Calculations on Au on the Rh site in tetragonal V₄Rh₄Co [I4/mmm] (1 of 12 replaced) with HSE06 yield a substitution energy E_sub of 1.22 eV.

With PBEsol, we obtain for Sb on the Te site (site 1 of 2) in monoclinic Cu₂ZnSiSTe₃ [Cm] (1 of 12 replaced) a substitution energy E_sub of 0.81 eV.

Calculations on Zn on the Ga site in orthorhombic Ir₂Ni₅Ga [Fmmm] (1 of 4 replaced) with r2SCAN+SOC (remark: doubtful: it includes the strain energy of another functional's geometry) yield a substitution energy E_sub of 0.50 eV.

With r2SCAN+rVV10, we obtain for Pb substituting for Sn in Fe2CoSn [F-43m] (1 in 8) a substitution energy E_sub of 1.32 eV.

Calculations on Cd on the Cu site (site 3 of 3) in triclinic Cu₂C₃S₃ [P1̄] (1 of 8 replaced) with SCAN+rVV10 (remark: doubtful: it includes the strain energy of another functional's geometry) yield a substitution energy E_sub of -0.21 eV.

Calculations on Au on the Pt site (next to 1 Al, 7 Pt and 4 Zn) in orthorhombic Pt₅Zn₂Al [Pbam] (1 of 20 replaced) with PBEsol yield a substitution energy E_sub of 0.30 eV.

Calculations on As on the Te site in monoclinic Ag₂SnSe₂Te [Cm] (1 of 6 replaced) with vdW-DF2 (remark: doubtful: it includes the strain energy of another functional's geometry) yield a substitution energy E_sub of 0.66 eV.

Calculations on Co substituting for Ir in IrO2 [Pa-3] (1 in 16) with PBEsol yield a substitution energy E_sub of -0.49 eV.

With r2SCAN, we obtain for Sb on the Hg site in tetragonal AgHg₂TlS₄ [I4̄2m] (1 of 8 replaced) a substitution energy E_sub of 1.18 eV.

Calculations on In on the Al site in rhombohedral Mo₃Co₃Al₂ [R32] (1 of 8 replaced) with PBEsol yield a substitution energy E_sub of 1.16 eV.

Calculations on S on the Sb site (site 2 of 5) in orthorhombic In₄Ga₄As₃Sb₅ [Pmm2] (1 of 10 replaced) with PET-OMat-S (machine-learned potential) yield a substitution energy E_sub of -0.40 eV.

With PBEsol, we obtain for P on the O site (next to 1 Hf and 2 Ti) in orthorhombic HfTi₂GeO₈ [Immm] (1 of 32 replaced) (remark: doubtful: two programs disagree under PBEsol) a substitution energy E_sub of 7.33 eV.

With r2SCAN+SOC, we obtain for Pt on the Au site (5-fold site) in tetragonal LaAu₃In₄ [P4/mmm] (1 of 12 replaced) (remark: doubtful: it includes the strain energy of another functional's geometry) a substitution energy E_sub of -0.43 eV.

With PBEsol, we obtain for Cd substituting for Au (10-fold site) in Au2Cu2Sn [I4mm] (1 in 10) a substitution energy E_sub of 0.17 eV.

Calculations on Br on the Se site in tetragonal Ba₅Bi₂OSe [P4/mmm] (1 of 4 replaced) with r2SCAN (remark: doubtful) yield a substitution energy E_sub of 0.44 eV.

Calculations on Ti substituting for V in A15 V3As [Pm-3n] (1 in 24) with r2SCAN+SOC (remark: doubtful: it includes the strain energy of another functional's geometry) yield a substitution energy E_sub of 0.22 eV.